First-principles data

Within r2SCAN+rVV10, the etch step (*O)2SiF2 + HF(g) + HF(g) → (*O)SiF3 + *OH + HF(g) (HF breaking the Si-O back bond, with a second HF as the proton's relay; once the site has reacted with 1 HF) on a-SiO₂ with a surface fluorine concentration of 4.1 at./nm² (at the Si atom initially bonded to two F (1.56, 1.57 Å) and two O (1.60, 1.60 Å), 1.60 Å bond cleaved, 1.45 nm² surface cell) (remark: one patch of a glass that a learned potential made; one site of one small amorphous model; the surface is metastable, as it has a lower form) is found to have a Si-F distance at the transition state (a bond that the reaction forms) of 1.88 Å, a F-H distance at the transition state (a bond that the reaction forms) of 1.20 Å, a O-H distance at the transition state (a bond that the reaction forms) of 1.19 Å, a F-H distance at the TS (shorter of the two bonds cleaved) of 1.10 Å, a F-H bond length at the saddle point, longer of two broken bonds of 1.17 Å and a scissile Si–O bond length in the transition structure of 1.73 Å.